Computed values

* Sr2Ti2As2OF2 [I4/mmm], (100) surface, 8.0 Å film: DFT-r2SCAN calculated bandgap energy 0.23 eV
* Ga$_3$Al$_4$As$_6$Sb [Imm2], neutral gallium antisite on the aluminum site (Ga$_{Al}$) (site 1 of 4), pure-element reservoirs, 28-atom supercell: DFT-HSE06 (remark: doubtful: it includes the strain energy of another functional's geometry) formation energy 0.34 eV
* La$_5$P$_4$Sb [C2/m], (100)-oriented surface, thickness t = 18.6 Å: DFT-HSE06 (remark: doubtful: it includes the strain energy of another functional's geometry) surface formation energy 1.40 J m-2
* ZrMoZn$_4$ [F-43m], neutral zirconium antisite on the zinc site (Zr$_{Zn}$), supercell of 24 atoms: DFT-r2SCAN (remark: doubtful: the average over energy may be far from the value at the Fermi level itself, and can even change the other way) density of states N(E) averaged over approximately E$_F$ ± 0.4 eV 0.533 states/eV per atom
* Ag$_3$Cu$_7$ [Pmmm], (110)-oriented surface, thickness t = 8.1 Å: DFT-r2SCAN (remark: doubtful: the cells may differ in a second way, such as a distortion that only some of them made, so their differences needn't come from the stated change) surface formation energy 1.34 J m-2
* Ca$_3$MgC$_6$ [Pm]: GLLB-SC electron effective mass 0.90 m_e
* hexagonal close-packed Ni, (11-20)-oriented surface, thickness t = 3.7 Å: DFT-PBEsol (remark: doubtful) density of states N(E) averaged over approximately E$_F$ ± 0.2 eV 1.724 states/eV per atom
* HfO$_2$ [C2/m], (110)-oriented surface, thickness t = 8.9 Å: TM ionization potential 7.12 eV
* ScNbGe [I4/mmm]: TASK density of states N(E) averaged over approximately E$_F$ ± 0.2 eV 0.865 states/eV per atom
* NbGe$_2$ [P3$_2$12]: vdW-DF3-opt1 density of states N(E) averaged over approximately E$_F$ ± 0.4 eV 0.358 states/eV per atom
* Mg$_8$ScPt$_6$ [R-3], neutral carbon in an interstitial position (C$_{i}$), supercell of 30 atoms: DFT-r2SCAN density of states N(E) averaged over approximately E$_F$ ± 0.4 eV 0.367 states/eV per atom
* ZrNbO$_4$ [C2/m], neutral zirconium antisite on the niobium site (Zr$_{Nb}$), pure-element reservoirs, 36-atom supercell: TM (remark: doubtful: it includes the strain energy of another functional's geometry) formation energy -2.36 eV
* AlGaSeSTe [Cc]: DFT-PBEsol mean atomic volume 26.5 A^3/atom
* Hf$_3$TiSe$_8$ [P-3m1]: optPBE-vdW mean atomic volume 25.5 A^3/atom
* La$_3$Pt$_4$ [R-3], substitutional palladium impurity at the platinum site (Pd$_{Pt}$) (site 2 of 3), 1 of 16 replaced: DFT-r2SCAN density of states N(E) averaged over approximately E$_F$ ± 0.4 eV 0.487 states/eV per atom
* Hg$_3$Zn$_5$SSe$_7$ [Pm]: DFT-HSE06 calculated widest gap in the density of states around E$_F$ 1.194 eV, calculated E$_{gap}$ (HOMO-LUMO) 1.194 eV
* TaRuNiCu [Pmmm], substitutional iron impurity at the copper site (Fe$_{Cu}$), 1 of 8 replaced: DFT-r2SCAN density of states N(E) averaged over approximately E$_F$ ± 0.4 eV 0.366 states/eV per atom, electron spin polarization in an energy window around E$_F$ -22.55 %, net μ$_{spin}$ per cell 1.728 μB, maximum site-projected spin moment 2.224 μB
* Ti$_4$RuAg [P4/mmm], (110)-oriented surface, thickness t = 8.5 Å: DFT-PBEsol density of states N(E) averaged over approximately E$_F$ ± 0.2 eV 1.154 states/eV per atom
* MgAl2B6 [P6/mmm]: DFT-r2SCAN a 5.234 Å, c 3.285 Å, mass density 3.049 g cm⁻³, average nearest-neighbor distance 1.948 Å, smallest interatomic separation 1.725 Å
* WMo$_2$Se$_4$Te$_2$ [Cm]: HSE06+D3(BJ) calculated minimum direct band gap 1.787 eV
* AgHgS [C2/m]: DFT-r2SCAN mean atomic volume 24.2 A^3/atom
* TiPdIn [P-62m], (10-10)-oriented surface, thickness t = 4.4 Å: vdW-DF (remark: doubtful: it includes the strain energy of another functional's geometry) surface formation energy 0.99 J m-2
* Y2InSn2 [P4/mbm], neutral Y-on-In antisite, 30-atom cell, from the pure elements: DFT-r2SCAN (remark: doubtful) formation energy -1.31 eV
* V$_4$NiGa [Cmmm], (100)-oriented surface, thickness t = 7.8 Å: DFT-r2SCAN average nearest-neighbor distance 2.438 Å, film thickness measured between the outermost atomic centers 5.830 Å, smallest interatomic separation 2.428 Å